Computed values

With hybrid DFT (HSE06), we obtain for trigonal TiMgCl6 [P3, #143] a calculated band gap of 2.70 eV.
Calculations on rhombohedral SrRa4Te5 [R-3m, #166] (lattice parameters set to Ba4SrTe5 values) with DFT (r2SCAN) yield a calculated smallest direct gap of 2.356 eV.